Calculated properties

At the HSE06 ΔSCF on r2SCAN+rVV10 geometries level, a surface Ga atom (bonded to 5 O, and to F of the adsorbate; 1.6 Å below the adsorbate-free surface's top heavy atom) beside reacted NF3 (split into NO (with O from the slab, with no bond to the surface) and 3 × F (on Ga)) on bare (010) face of beta-Ga₂O₃ (adsorbate coverage of 0.73 per nm²) (remark: its lab check passed, but had no case like this; the surface is metastable, as it has a lower form; its calibration, in a metal, may not carry over; other products may be lower) shows a Ga 2p3/2 binding energy (referenced to the vacuum level of the adsorbate-free surface, calibrated to one measured line) of 1123.79 eV.
According to r2SCAN ΔSCF on r2SCAN+rVV10 geometries, a Ga atom (bonded to 3 I, and to O of the surface) of intact adsorbed GaI3 on α-cristobalite SiO₂(101) slab with single (Q3) silanols at a coverage of 4.9 nm⁻² (adsorbate coverage of 0.61 per nm²) (remark: its lab check passed, but had no case like this; its calibration, in a metal, may not carry over) has a Ga 2p3/2 binding energy (referenced to the vacuum level of the adsorbate-free surface, calibrated to one measured line) of 1124.18 eV.
At the r2SCAN ΔSCF on r2SCAN+rVV10 geometries level, a surface Ga atom (bonded to 4 N, and to Al of the adsorbate; 1.1 Å below the adsorbate-free surface's top heavy atom) beside reacted AlCl3 (split into AlCl2 (on Ga and N) and Cl (on Ga)) on clean (101̄0)-oriented GaN surface (adsorbate coverage of 1.01 per nm²) (remark: its lab check passed, but had no case like this; its calibration, in a metal, may not carry over; other products may be lower) shows a Ga 2p3/2 binding energy (referenced to the vacuum level of the adsorbate-free surface, calibrated to one measured line) of 1121.79 eV.
According to PBEsol ΔSCF on r2SCAN+rVV10 geometries, a surface Ga atom (bonded to 4 O, and to N of the adsorbate; 1.0 Å below the adsorbate-free surface's top heavy atom) beside the adsorbed product of the step O-Zr(NMe2)3* + H2O → O-Zr(NMe2)2(OH)* + HNMe2 (earlier: Zr(NMe2)4 binds at O-H and loses NMe2 as HNMe2) on InGaZnO₄ (amorphous, 6.9 surface OH per nm²) (adsorbate coverage of 0.86 per nm²) (remark: its lab check passed, but had no case like this; one small patch, and a learned potential made the glass; the surface is metastable, as it has a lower form; its calibration, in a metal, may not carry over; the product may have lower forms) has a Ga 2p3/2 binding energy (referenced to the vacuum level of the adsorbate-free surface, calibrated to one measured line) of 1121.57 eV.
According to r2SCAN ΔSCF on r2SCAN+rVV10 geometries, a surface Ga atom (bonded to 3 As, and to N of the adsorbate; 0.2 Å below the adsorbate-free surface's top heavy atom) beside intact adsorbed HfCp(NMe2)3 on clean (110)-oriented GaAs surface (adsorbate coverage of 0.74 per nm²) (remark: its lab check passed, but had no case like this; its calibration, in a metal, may not carry over) has a Ga 2p3/2 binding energy (referenced to the vacuum level of the adsorbate-free surface, calibrated to one measured line) of 1121.71 eV.